## CdGeTeO6 (P312)
HSE06 hybrid DFT results
a-axis length: 5.038 Å
unit-cell parameter c: 4.910 Å

## YSc6InSiN7 (P1), far pair
r2SCAN meta-GGA results
remark: doubtful: the reference from which the result counts may be unsound
pair interaction energy E_int (negative values indicate attraction): -2.031 eV

## Ti2Cu3Al (P6_3/mmc), neutral Al antisite on the Ti site (AlTi), 36-atom cell
r2SCAN meta-GGA results
average outward relaxation of the first-neighbor shell around the defect: 0.001 Å
maximum displacement of a host atom from its unrelaxed position: 0.065 Å

## Rb2CdF2Cl2, thin (100)-oriented layer, about 9 Å thick (on the ordered crystal's own axes), with Hg for the outermost Cd
DFT (PBEsol) results
ionization energy: 5.5 eV

## Ta3NbIr2Al6 (P3m1)
DFT (PBEsol) results
formation enthalpy: -0.6 eV atom⁻¹

## Ba4P2S (I4_1/amd), neutral vacant Ba site (VBa), 28-atom cell
DD-r²SCANH results
remark: doubtful: the k-mesh, or the interpolation on it, may be too coarse
calculated max. energy gap near EF: 0.912 eV
calculated HOMO-LUMO energy gap ΔEHL: 0.912 eV

## TaNb4Si3(100) (I4/mcm), 10.0 Å film
BEEF-vdW results
calculated band gap Eg: 0.0 eV

## CoPt (P4/nmm)
MS1 results
magnetic moment: 1.1 μB per atom
lab value: CoPt (tetragonal, P4/mmm): saturation moment per atom = 1.18 μB